* luzonite Ga3AlAs4 (space group P-43m), oxygen interstitial, alloy with ordered site occupancies: r²SCAN d_min(O–Al), q = -2 1.84 Å